calcium iron nickel oxide Ca2FeNiO6 [P4/mmm, No. 123] by PET-OMat-S (machine-learned potential) => elastic constant C44 51.78 GPa
titanium tin oxide TiSnO4 [Pnc2, No. 30] by PBEsol => volume 11.3 Å³ per atom
Li3Al2 intermetallic [R-3m, No. 166], +1.2% isotropic strain within the (11-20) plane by MACE-MPA-0 (machine-learned potential) => energy relative to the unstrained cell 1.460 meV/atom, mean in-plane stress, positive in tension 1.192 GPa
NbSe2, sheet, +1.5% uniaxial strain in its plane, at right angles to a shortest lattice vector, other dimensions held by PBE (remark: without LO-TO splitting) => highest zone-center phonon frequency 280 cm⁻¹